First-principles data

Q: What does RPBE//rev-vdW-DF2 give for O₂* → 2 O* over MeCp-covered Rh(211) at a MeCp density of 1.7 nm⁻² (simulation cell of 1.78 nm² in the surface plane) (remark: not checked against measurements; the layer rearranges into a lower form than its reference; it may split as it lands; the layer has a lower arrangement that the search missed)?
A: The ΔE_r (each adsorbed species calculated separately) is -2.14 eV.

Q: What does rev-vdW-DF2 give for Si₂H₆* scission to SiH₃SiH₂* + H* on Si-terminated IrSi (011) (axis convention b < a < c) precovered by 7.6 Si nm⁻² (simulation cell of 1.57 nm² in the surface plane) (remark: not checked against measurements)?
A: The ΔE_r (each adsorbed species calculated separately) is -1.02 eV.

Task: estimate the optB88-vdW//rev-vdW-DF2 result for the H-elimination step cyclo[CH₂CH₂CH₂CH₂CH]* → cyclo[CH₂CH₂CH₂CHCH]* + H* on an Pt(111) slab (remark: not checked against measurements).
Answer: ΔE_r (each adsorbed species calculated separately) -0.32 eV

Q: What does optB88-vdW//rev-vdW-DF2 give for breakdown of Mo(CH₂CHCH₂)(CO)₂ already adsorbed on molybdenum (111) into Mo(CO)₂* and CH₂CHCH₂* (remark: this method puts whole depositions too far uphill)?
A: The ΔE_r (each adsorbed species calculated separately) is 0.34 eV.

Q: What does rev-vdW-DF2 give for the reaction Hf(cyclo[CCHCHCHCH])(NH)* → Hf(NH)* + cyclo[CCHCHCHCH]* on Hf/N-terminated HfN(100) (remark: this method puts whole depositions too far uphill)?
A: The ΔE_r (each adsorbed species calculated separately) is 1.42 eV.

Task: estimate the PBE0-D3(BJ) on r2SCAN+rVV10 geometries result for the reaction Ge-Ge + HF → Ge-F + H-Ge of one molecule with one Ge-Ge bond in amorphous GeSe network (scissile homonuclear Ge–Ge bond of 2.62 Å, picked for low TS energy, attacked Ge bound to 2 Se and 2 Ge, leaving Ge bound to 1 Se and 2 Ge at angles of 81° and 101° to the bond) (remark: the same calculation in r2SCAN+rVV10 missed its lab check on reaction energies; a learned potential made the glass; other bonds change too).
Answer: reaction energy relative to the gas-phase molecule and the pristine glass (negative = exothermic) 0.97 eV

Q: What does optB88-vdW//rev-vdW-DF2 give for the reaction acac* + HI* → Hacac* + I* on Cu(111) (Hacac: acetylacetone (enol), acac: acetylacetonate) (remark: not checked against measurements)?
A: The ΔE_r (each adsorbed species calculated separately) is -1.64 eV.

Task: estimate the r2SCAN+rVV10//rev-vdW-DF2 result for the reaction Ni(EtCp)2* → Ni(EtCp)* + (EtCp)* on Al-terminated Ni2Al3(10-11) (remark: this method puts whole depositions too far uphill).
Answer: ΔE_r (each adsorbed species calculated separately) -3.41 eV

Q: What does r2SCAN+rVV10 give for the reaction Zn-O + NH3 → Zn-NH2 + H-O of one molecule with one Zn-O bond in amorphous ZnSnO3 (mean over 3 typical bonds) (remark: this method missed its lab check on reaction energies; a learned potential made the glass; the search is unsure in glasses with a metal; at some sites it includes a lasting rearrangement of the glass; at some sites the energy may include a settling of the glass)?
A: The reaction energy relative to the gas-phase molecule and the pristine glass (negative = exothermic) is 1.08 eV.

Q: What does r2SCAN+rVV10//rev-vdW-DF2 give for the reaction between the adsorbates Al(N(CH₃)₂) and H that leaves one Al adatom and surface-bound HN(CH₃)₂ on RuAl(110) terminated by aluminum and ruthenium (remark: this method puts whole depositions too far uphill; the slab's lower magnetic state isn't used)?
A: The ΔE_r (each adsorbed species calculated separately) is 0.48 eV.

Q: What does RPBE//rev-vdW-DF2 give for the reaction PF2* → PF* + F* on Si-terminated Mo5Si3(110) (remark: not checked against measurements)?
A: The ΔE_r (each adsorbed species calculated separately) is 0.00 eV.

Q: What does rev-vdW-DF2 give for hydrogen transfer from adsorbed CH₃O to the N-terminated ε-TaN(101̄1) surface to form adsorbed HCHO (remark: not checked against measurements)?
A: The ΔE_r (each adsorbed species calculated separately) is -0.67 eV.

Q: What does optB88-vdW//rev-vdW-DF2 give for O₂* → 2 O* on CO-precovered Ru(0001) (5.9 CO/nm²) (simulation cell of 1.02 nm² in the surface plane) (remark: not checked against measurements; an adsorbed state may be short-lived)?
A: The ΔE_r (each adsorbed species calculated separately) is -3.55 eV.

Q: What does r2SCAN+rVV10//rev-vdW-DF2 give for CH₃CCH₂(ads) → CH₃CCH(ads) + H(ads) on Al-terminated NiAl(100) (remark: not checked against measurements)?
A: The ΔE_r (each adsorbed species calculated separately) is -0.25 eV.

Q: What does r2SCAN+rVV10//rev-vdW-DF2 give for the reaction Al(N(CH3)2)* → Al* + N(CH3)2* on Al/Cu-terminated η2-CuAl(001) (axes b < c < a) (remark: this method puts whole depositions too far uphill)?
A: The ΔE_r (each adsorbed species calculated separately) is 0.50 eV.

Task: estimate the rev-vdW-DF2//r2SCAN+rVV10 result for the etch step SF6(g) → 3 F (each on 1 Ir) + SF3 (on 1 O) (SF6 breaking its S-F bond) on bare IrO₂(110) surface (lateral cell area of 1.20 nm²) (remark: not checked against measurements; a structure isn't fully relaxed; its electronic state is in doubt).
Answer: product energy with respect to the separated reactants -4.14 eV

Task: estimate the optB88-vdW//rev-vdW-DF2 result for the reaction Ir(EtCp)* + H* → Ir* + EtCpH* on Ir(100) (EtCpH: 1-ethylcyclopentadiene) (remark: this method puts whole depositions too far uphill).
Answer: ΔE_r (each adsorbed species calculated separately) 0.67 eV

Task: estimate the HSE06-D3(BJ)//r2SCAN+rVV10 result for the etch step (*Si)2SiCl2 + F(g) → (*Si)SiCl2F + *Si• (F• breaking the Si-Si back bond; once the site has reacted with 1 Cl2) on (2×1)-reconstructed Si(100) carrying one Cl on every dimer atom (lateral cell area of 1.18 nm²) (remark: not checked against measurements; includes the strain of a crowded layer; the path was followed in a higher electronic state).
Answer: product energy with respect to the separated reactants -4.64 eV

Task: estimate the rev-vdW-DF2 on r2SCAN+rVV10 geometries result for the reaction In-O + H2 → In-H + H-O of one molecule with one In-O bond in amorphous In₂O₃ network (reaction at one typical 2.24 Å bond, where the attacked In has 6 O ligands and the departing O binds 4 In at 97°, 99° and 111° to that bond) (remark: the same calculation in r2SCAN+rVV10 missed its lab check on reaction energies; a learned potential made the glass; other bonds change too; the search is unsure in glasses with a metal; reducing the cations instead may be far more favourable).
Answer: reaction energy relative to the gas-phase molecule and the pristine glass (negative = exothermic) 0.85 eV

Q: What does r2SCAN+rVV10 give for the reaction P=O + H2 → P(H)-OH of one molecule with one P=O bond in phosphosilicate glass with one P to eight Si (modelled as Si32P4O74) (at one 1.45 Å bond picked for a low product, with the attacked P bonded to 4 O, and the double bond's O to 1 P) (remark: this method missed its lab check on reaction energies; the glass is a bond-switching model)?
A: The reaction energy relative to the gas-phase molecule and the pristine glass (negative = exothermic) is 0.55 eV.

Q: What does RPBE//r2SCAN+rVV10 give for the reaction Al(CH3)2* → AlCH3* + CH3* (decomposition of an adsorbed fragment; the group's CH3 moves to a surface In atom that is bonded to its site, and its Al atom bonds to a surface As atom that is two bonds from its site) at two bonded surface atoms (In-CH3 and As-Al(CH3)2) on otherwise clean InAs(110) (1.57 nm² cell) (remark: not checked against measurements; the surface rearranged as it relaxed)?
A: The E_rxn is 0.42 eV and the reaction energy into the product at the optimal site identified is 0.02 eV.

Task: estimate the r2SCAN on r2SCAN+rVV10 geometries result for the reaction Hf-O + H2S → Hf-SH + H-O of one molecule with one Hf-O bond in amorphous HfSiO4 (at one 1.97 Å bond picked for a low product, with the attacked Hf bonded to 6 O, and the leaving O to 2 Hf at an angle of 107° to the bond) (remark: the same calculation in r2SCAN+rVV10 missed its lab check on reaction energies; a learned potential made the glass; other bonds change too; the search is unsure in glasses with a metal; the attacked bond doesn't fully break).
Answer: reaction energy relative to the gas-phase molecule and the pristine glass (negative = exothermic) -0.73 eV

Task: estimate the RPBE//rev-vdW-DF2 result for the loss of one F atom from adsorbed SiF₃ to the Si/Ti-terminated Ti₅Si₃(0001) surface, leaving SiF₂* and F* (remark: not checked against measurements; the program warned about an electronic state).
Answer: ΔE_r (each adsorbed species calculated separately) -0.55 eV

Q: What does optB88-vdW//rev-vdW-DF2 give for AlH(CH₃)₂* → Al(CH₃)₂* + H* on Rh-precovered Al/Rh-terminated RhAl(110) (15.8 Rh/nm²) (simulation cell of 1.01 nm² in the surface plane) (remark: this method puts whole depositions too far uphill; a bond is so stretched that an adsorbate may be little more than its pieces; a pose with a barely broken bond is lower; an adsorbed state may be short-lived; it may split as it lands)?
A: The ΔE_r (each adsorbed species calculated separately) is 0.14 eV.

Q: What does HSE06-D3(BJ)//r2SCAN+rVV10 give for the reaction O-Al(NMe2)2* + NH3 → O-Al(NH2)(NMe2)* + HNMe2 (co-reactant's ligand exchange; following O-H* + Al(NMe2)3 → O-Al(NMe2)2* + HNMe2; the grafted Al is bonded to one O and one OH of the surface) on α-cristobalite SiO₂(101) surface with 4.9 single silanol groups/nm² (periodic cell with a 1.63 nm² cross section) (remark: not checked against measurements)?
A: The energy of the separated products relative to the separated reactants is 0.77 eV, the final-state energy with the by-product desorbed, referenced to the isolated reactants (best site found) is -0.02 eV, the ΔE (separated reactants → adsorbed products, before desorption) is -1.10 eV and the desorption energy of the gaseous byproduct is 1.87 eV.

Task: estimate the RPBE//rev-vdW-DF2 result for the reaction CH2C(CH)NH2* → CH2C(CH)NH* + H* on Al/Cu-terminated θ-CuAl2(101) (remark: not checked against measurements; the surface itself rearranges; a pose that displaces a surface atom is lower).
Answer: ΔE_r (each adsorbed species calculated separately) 0.24 eV

Task: estimate the rev-vdW-DF2 on r2SCAN+rVV10 geometries result for the reaction Al-O + H2S → Al-SH + H-O of one molecule with one Al-O bond in amorphous LaAlO₃ network (at one 1.8 Å bond picked for a low transition state and for a low product, with the attacked Al bonded to 4 O, and the leaving O to 1 Al and 2 La at angles of 105° and 107° to the bond) (remark: the same calculation in r2SCAN+rVV10 missed its lab check on reaction energies; a learned potential made the glass; other bonds change too; the search is unsure in glasses with a metal; the molecule falls apart with no barrier; the attacked bond doesn't fully break; includes a lasting rearrangement of the glass).
Answer: reaction energy relative to the gas-phase molecule and the pristine glass (negative = exothermic) 0.21 eV

Q: What does optB88-vdW//rev-vdW-DF2 give for the reaction ScCp2Cl* → Sc(cyclo[CCHCHCHCH])CpCl* + H* on Sc/Si-terminated ScSi(010) (axes c < a < b) (remark: this method puts whole depositions too far uphill)?
A: The ΔE_r (each adsorbed species calculated separately) is -0.59 eV.

Q: What does HSE06-D3(BJ)//r2SCAN+rVV10 with a ωB97M-V cluster correction give for the etch step (*Ge)(*GeH)2Ge• + BCl3(g) → (*Ge)(*GeH)2GeCl + BCl2(g) (the dangling bond taking Cl from BCl3) on Ge(110), with one H on each top Ge atom (1.36 nm² cell) (remark: not checked against measurements; the product is barely a minimum)?
A: The energy of the adsorbed products relative to the separated reactants is 1.09 eV and the desorption energy E_des of the volatile product is 0.29 eV.

Q: What does rev-vdW-DF2 give for the reaction O2* → 2 O* on Si/Ti-terminated C54-TiSi2(131) (axes a < b < c) (remark: not checked against measurements)?
A: The ΔE_r (each adsorbed species calculated separately) is -5.47 eV.

Task: estimate the HSE06-D3(BJ)//r2SCAN+rVV10 result for the etch step *OH + *OH → *O + H2O(g) (H2O forming from OH and a neighbouring OH; once the site has reacted with 2 HF) on bare α-Al2O3(1-102) (1.22 nm² cell) (remark: not checked against measurements; other bonds change too; the initial surface may have a lower form).
Answer: reaction energy (to the separated products, at the best site found) 2.17 eV

Q: What does r2SCAN+rVV10//rev-vdW-DF2 give for the reaction Al(MeCp)(CH3)* → Al(MeCp)* + CH3* on Al-terminated D023-ZrAl3(110) (remark: this method puts whole depositions too far uphill)?
A: The ΔE_r (each adsorbed species calculated separately) is -0.10 eV.